First-principles data

formula, system, theory, isotropic ¹³C hyperfine coupling a [MHz], axial ¹³C hyperfine coupling b (A∥ = a + 2b) [MHz], net spin on the atom (in its Voronoi cell) [electrons]
4H-carborundum, "Fe in an interstitial position, 4H polytype, charge -1, spin 1/2, about C1 symmetry, nucleus: C with 4 Si at 1.78 to 1.94 Å and 1 Fe at 2.02 Å, 2.02 Å from the atom with the most spin", DD-PBE0 on HSE06 geometries, -7.49, 2.16, 0.000